compound, symmetry, theory, plasma frequency along the direction where it is highest [eV], maximum-to-median ratio of the three principal plasma frequencies
Sr₁₄Ge₁₁N₆, No. 59, r2SCAN+rVV10, 3.30, 2.5
Sm₃Ni₆Sb₅ (samarium nickel antimonide), No. 11, r2SCAN+rVV10, 3.72, 1.6